DFT (PBE) run on NaLiVO2 [Cm], +1.5% [010] uniaxial strain, lateral dimensions fixed finished: density of states within about 0.4 eV of the Fermi energy = 0.470 states/eV per atom, largest on-site spin moment = 1.803 Bohr magnetons, ΔE vs. the undeformed cell = 1.356 meV per atom, σ (uniaxial, tension positive) = 2.507 GPa
PET-OMat-S (machine-learned potential) run on CsLuC2O6 [C2/c], uniaxial strain ε = -2% along [100] finished: ΔE vs. the undeformed cell = 0.689 meV per atom, σ (uniaxial, tension positive) = -0.692 GPa